Calculations on A15 Nb3Si in Pm-3n with anisotropic Eliashberg theory in PBEsol yield a T_c obtained by solving the anisotropic Eliashberg equations of 22.4 K. Experimentally, Nb3Si (Pm-3n) has a superconducting temperature of 19 K (A15, highest reported, composition may deviate from 3:1).